Simulation summary

compound; functional; remark; k_hop per path along the easiest direction (T = 25 °C) [s⁻¹]; k_hop per path along the easiest direction (T = 100 °C) [s⁻¹]; k_hop per path along the easiest direction (T = 250 °C) [s⁻¹]; k_hop per path along the easiest direction (T = 400 °C) [s⁻¹]
single Co adatom on the Cu(100) surface whose outermost layer is one-quarter Ru; transition-state theory on RPBE with PBEsol's prefactor; "not checked against measurements; a lower route may have been missed; the slab's magnetism may be an artefact; the added element's arrangement is assumed"; 5e-05; 0.13; 990; 140000